formula	system	theory	remark	result
Co(CH2CHCH2)(CO)3 + CH3OH → Co(CH3O)(CO)3 + CH3CHCH2 TS (protolysis, gas phase)	on the singlet potential energy surface	ωB97X-D3(BJ)	-	d(H–C) of the forming bond 1.39 Å; BO_Mayer(H–C) of the forming bond 0.54
gas-phase reaction Ni(CH2CHCH2)2 → Ni(CH2CHCH2) + CH2CHCH2	-	r2SCAN-D4//PBE0-D3(BJ)	not checked against measurements	Δ_rH(298 K) 353.6 kJ/mol
amorphous HfSiO4	reaction Hf-O + NH3 → Hf-NH2 + H-O of one molecule with one Hf-O bond, at one 2.07 Å bond picked as typical, with the attacked Hf bonded to 6 O, and the leaving O to 1 Si and 2 Hf at angles of 100° and 141° to the bond	rev-vdW-DF2 on r2SCAN+rVV10 geometries	the same calculation in r2SCAN+rVV10 missed its lab check on reaction energies; a learned potential made the glass; other bonds change too; the search is unsure in glasses with a metal; the attacked bond doesn't fully break	overall reaction energy from the free gas molecule and guest-free glass to the product (negative if downhill) 0.70 eV
4-atom W nucleus on a Pt(111) substrate	lowest-lying isomer found, unreacted with the support	r2SCAN+rVV10	this method missed its lab check; the program warned about an electronic state	energy gain per atom on clustering of isolated adatoms (positive if clustering is favourable) 0.41 eV; reaction energy for cluster(N) → cluster(N−1) + isolated adatom, all adsorbed 0.69 eV; per-atom energy with the bulk metal as zero 1.57 eV; cohesive energy per atom of the adsorbed cluster, including its bonding to the surface, vs. free atoms (positive = bound) 6.78 eV; splitting energy into 2-atom + 2-atom adsorbed clusters 2.13 eV